compound; system; theory; remark; molecular adsorption energy (negative if bound) [eV]
OH-terminated amorphous SiO2 (4.1 OH nm⁻²); "MoCl5 adsorbed on a full inhibitor layer of butyl(dimethylamino)dimethylsilane (bound by SiMe2(nBu)(NMe2) + H* → SiC6H15* + C2H7N; 2.1 per nm²), less one molecule per cell,, 1.45 nm² surface unit cell"; r²SCAN+rVV10; "not checked against measurements; one patch of a glass that a learned potential made; the slab has a lower form"; -0.68
amorphous Si3N4 with 4.3 NH2 and 4.3 NH per nm²; "tricarbonyl(trimethylenemethane)ruthenium adsorbed on a full inhibitor layer of acetylacetone (enol) (bound by Hacac + NH2* → C5H7O2* + NH3; 3.4 per nm²), less one molecule per cell,, 1.16 nm² cell"; optB88-vdW//r²SCAN+rVV10; "not checked against measurements; one patch of a glass that a learned potential made; the slab has a lower form"; -0.90
bare (110) face of tungsten; "bis(cyclopentadienyl)dihydridomolybdenum adsorbed on a full inhibitor layer of (dimethylamino)trimethylsilane (bound by SiMe3(NMe2) → SiC5H14N* + ½ H2; 2.0 per nm²), 1.48 nm² surface unit cell"; optB88-vdW//r²SCAN+rVV10; not checked against measurements; -0.79
amorphous Al2O3 with 7.2 OH per nm², carrying the product of MoF6 → MoF5* + F* (with one of the surface's O pulled off it and onto the Mo in the product's settled form, so that the unit has no bond to the surface); H2 adsorbed, 1.11 nm² surface unit cell; optB88-vdW//r²SCAN+rVV10; "not checked against measurements; one patch of a glass that a learned potential made; the precursor's own reaction is doubtful; the slab has a lower form"; -0.12
bare (0001) face of ruthenium; "tetrakis(dimethylamido)hafnium adsorbed on a full inhibitor layer of aniline (bound by aniline → C6H6N* + ½ H2; 1.9 per nm²), less one molecule per cell,, 1.57 nm² surface unit cell"; optB88-vdW//r²SCAN+rVV10; not checked against measurements; -2.35